Calculated properties

PtTmAs (P6_3/mmc) was studied in r2SCAN, where its ρ equals 12.49 g cm⁻³, its decomposition energy ΔEd (compound minus competing phases) equals 26 meV atom⁻¹ and its N(EF) equals 0.20 per eV per atom.
In3Co2 (P-3m1) (NSP calculation) was studied in r2SCAN, where its ρ equals 8.85 g cm⁻³, its crystal binding energy relative to isolated atoms equals 3.19 eV/atom and its N(EF) equals 1.105 per eV per atom.
Within r2SCAN, Ga4NiMg (Cmcm) is found to have a ρ of 6.24 g cm⁻³, a decomposition energy ΔEd (compound minus competing phases) of 41 meV atom⁻¹, a crystal binding energy relative to isolated atoms of 3.16 eV/atom and a N(EF) of 0.30 per eV per atom.
Within r²SCAN+rVV10, Mg2HgCdS4 (I-42m) is found to have a ρ of 4.27 g cm⁻³, a decomposition energy ΔEd (compound minus competing phases) of 44 meV atom⁻¹ and a crystal binding energy relative to isolated atoms of 3.31 eV/atom.
Gd7Ti8O26 (P1) was studied in r²SCAN+U, where its ρ equals 5.90 g cm⁻³ and its decomposition energy ΔEd (compound minus competing phases) equals 74 meV atom⁻¹.
AgSrTeF (P4/nmm) was studied in r2SCAN, where its ρ equals 6.24 g cm⁻³, its decomposition energy ΔEd (compound minus competing phases) equals -17 meV atom⁻¹ and its crystal binding energy relative to isolated atoms equals 4.10 eV/atom.
Within r2SCAN, Ga8Rh3Ho3 (Immm) is found to have a ρ of 9.16 g cm⁻³, a decomposition energy ΔEd (compound minus competing phases) of 38 meV atom⁻¹ and a N(EF) of 0.51 per eV per atom.
Ga2LiAsSe2 (I-4m2) was studied in r2SCAN, where its ρ equals 4.55 g cm⁻³, its decomposition energy ΔEd (compound minus competing phases) equals 18 meV atom⁻¹ and its crystal binding energy relative to isolated atoms equals 3.37 eV/atom.
NbTi5C3 (C2/m) was studied in r²SCAN+rVV10, where its ρ equals 5.09 g cm⁻³, its decomposition energy ΔEd (compound minus competing phases) equals 53 meV atom⁻¹, its crystal binding energy relative to isolated atoms equals 6.77 eV/atom and its N(EF) equals 0.45 per eV per atom.
Within r2SCAN, Ti6ZnN4 (P6_3/mmc) is found to have a ρ of 5.32 g cm⁻³, a decomposition energy ΔEd (compound minus competing phases) of 66 meV atom⁻¹, a crystal binding energy relative to isolated atoms of 5.92 eV/atom and a N(EF) of 0.59 per eV per atom.
Within r2SCAN, ZnCa2Si3 (Fmmm) is found to have a ρ of 3.08 g cm⁻³, a decomposition energy ΔEd (compound minus competing phases) of -1 meV atom⁻¹, a crystal binding energy relative to isolated atoms of 3.77 eV/atom and a N(EF) of 0.34 per eV per atom.
InYBa2Te5 (Cmc2_1) was studied in r2SCAN, where its ρ equals 5.54 g cm⁻³, its decomposition energy ΔEd (compound minus competing phases) equals -1 meV atom⁻¹ and its crystal binding energy relative to isolated atoms equals 4.01 eV/atom.
Within HSE06+D3, PbGa2Te (I-42d) is found to have a ρ of 6.57 g cm⁻³ and a decomposition energy ΔEd (compound minus competing phases) of 201 meV atom⁻¹.
ZrB (R-3m) was studied in r²SCAN+D4, where its ρ equals 6.13 g cm⁻³, its decomposition energy ΔEd (compound minus competing phases) equals 51 meV atom⁻¹ and its N(EF) equals 0.30 per eV per atom. In the lab, ZrB (cubic, Fm-3m) shows a density of 6.7 g/cm³ (theoretical density).
Within r2SCAN, barylite-1O (Be2BaSi2O7) is found to have a ρ of 4.01 g cm⁻³, a decomposition energy ΔEd (compound minus competing phases) of -40 meV atom⁻¹ and a crystal binding energy relative to isolated atoms of 6.37 eV/atom. When Be2BaSi2O7 (barylite, Pna21) is measured, the density is 3.99 g/cm³ (calculated from X-ray cell).
Within r2SCAN, CrAg2O2 (P-3m1) is found to have a ρ of 7.64 g cm⁻³, a decomposition energy ΔEd (compound minus competing phases) of 8 meV atom⁻¹, a crystal binding energy relative to isolated atoms of 4.31 eV/atom and a N(EF) of 0.34 per eV per atom.
Within r2SCAN, ThPtAl6 (P4/mmm) is found to have a ρ of 6.43 g cm⁻³, a decomposition energy ΔEd (compound minus competing phases) of 17 meV atom⁻¹, a crystal binding energy relative to isolated atoms of 4.74 eV/atom and a N(EF) of 0.25 per eV per atom.
BiAuBa (P-6m2) was studied in r²SCAN+rVV10, where its ρ equals 9.23 g cm⁻³, its decomposition energy ΔEd (compound minus competing phases) equals 27 meV atom⁻¹, its crystal binding energy relative to isolated atoms equals 3.75 eV/atom and its N(EF) equals 0.09 per eV per atom.
Within r²SCAN+U, beta-LiVO5P is found to have a ρ of 3.35 g cm⁻³ and a decomposition energy ΔEd (compound minus competing phases) of -37 meV atom⁻¹.
TiZrPb2O6 (P4mm) was studied in r²SCAN+rVV10, where its ρ equals 7.95 g cm⁻³, its decomposition energy ΔEd (compound minus competing phases) equals 18 meV atom⁻¹ and its crystal binding energy relative to isolated atoms equals 6.10 eV/atom.
beta-LaS2 was studied in r2SCAN, where its ρ equals 4.82 g cm⁻³, its decomposition energy ΔEd (compound minus competing phases) equals -10 meV atom⁻¹ and its crystal binding energy relative to isolated atoms equals 5.43 eV/atom. In experiments on LaS2 (cubic), the density is 4.83 g/cm³. In experiments on LaS2 (phase not stated), the cohesive energy is 377.81 kcal/mol, or 5.4611 eV per atom.
Within HSEsol, ZrSrP2 (R-3m) is found to have a ρ of 4.48 g cm⁻³ and a decomposition energy ΔEd (compound minus competing phases) of 6 meV atom⁻¹.
Within r2SCAN, Nb15MoO40F (C2) is found to have a ρ of 4.49 g cm⁻³, a decomposition energy ΔEd (compound minus competing phases) of 16 meV atom⁻¹ and a crystal binding energy relative to isolated atoms of 6.64 eV/atom. In experiments on it, the density is 4.48 g/cm³ (directly measured).
CeThSi4 (I-4m2) was studied in r2SCAN, where its ρ equals 6.56 g cm⁻³, its decomposition energy ΔEd (compound minus competing phases) equals 11 meV atom⁻¹, its crystal binding energy relative to isolated atoms equals 5.40 eV/atom and its N(EF) equals 0.84 per eV per atom.
AgNO3 (R3c) was studied in rev-vdW-DF2, where its ρ equals 4.42 g cm⁻³ and its decomposition energy ΔEd (compound minus competing phases) equals -39 meV atom⁻¹. Experiment gives AgNO3 (orthorhombic, Pbca) a density of 4352 kg/m³, or 4.352 g/cm³ (293 K).
Within r2SCAN, Ge2TeS (R-3m) is found to have a ρ of 5.50 g cm⁻³, a decomposition energy ΔEd (compound minus competing phases) of 154 meV atom⁻¹ and a crystal binding energy relative to isolated atoms of 3.28 eV/atom.
AlZn2AgSe4 (I-4) was studied in r²SCAN+rVV10, where its ρ equals 5.17 g cm⁻³, its decomposition energy ΔEd (compound minus competing phases) equals 20 meV atom⁻¹ and its crystal binding energy relative to isolated atoms equals 3.39 eV/atom.
SnTe2 (I-42d) was studied in r2SCAN, where its ρ equals 5.17 g cm⁻³, its decomposition energy ΔEd (compound minus competing phases) equals 30 meV atom⁻¹ and its crystal binding energy relative to isolated atoms equals 2.75 eV/atom.
UCo (I213) was studied in r2SCAN, where its ρ equals 16.09 g cm⁻³, its decomposition energy ΔEd (compound minus competing phases) equals -66 meV atom⁻¹, its crystal binding energy relative to isolated atoms equals 5.22 eV/atom and its N(EF) equals 0.84 per eV per atom. In experiments on it, the density is 15.37 g/cm³ (body-centered cubic).
SiSe2 (P4_2/nmc) was studied in r²SCAN+rVV10, where its ρ equals 4.21 g cm⁻³, its decomposition energy ΔEd (compound minus competing phases) equals 55 meV atom⁻¹ and its crystal binding energy relative to isolated atoms equals 3.86 eV/atom. Experimentally, SiSe2 (phase not stated) has a density of 3.665 g/cm³ and a cohesive energy of 3.61 eV per atom (heats of formation).
Zn6VO16P3 (P1) was studied in r2SCAN, where its ρ equals 3.91 g cm⁻³, its decomposition energy ΔEd (compound minus competing phases) equals 5 meV atom⁻¹ and its crystal binding energy relative to isolated atoms equals 4.79 eV/atom.
YSr5O6 (C2/m) was studied in r2SCAN, where its ρ equals 5.25 g cm⁻³, its decomposition energy ΔEd (compound minus competing phases) equals 59 meV atom⁻¹, its crystal binding energy relative to isolated atoms equals 5.49 eV/atom and its N(EF) equals 0.16 per eV per atom.